{"compound": "bare TiN(100)", "system": "reaction [C2H5S]* + Ru(tmm)(CO)3 → [C2H5S]Ru(tmm)(CO)2* + CO (Ru(tmm)(CO)3 = tricarbonyl(trimethylenemethane)ruthenium) at a full inhibitor layer of diethyl disulfide (bound by Et2S2 → 2 C2H5S*; 2.8 per nm²), 1.78 nm² cell", "method": "r2SCAN+rVV10", "remark": "not checked against measurements; a higher saddle may lie on the way; from a constrained structure, not a true saddle; its electronic state is in doubt", "barrier height measured from the adsorbed state [eV]": 2.50}